{"compound": "gas-phase reaction InMe2(OtBu) → InMe2(OH) + Me2C=CH2", "method": "ωB97M-V//PBE0-D3(BJ)", "remark": "not checked against measurements", "Gibbs energy of reaction at 298 K and 1 bar [kJ/mol]": 3}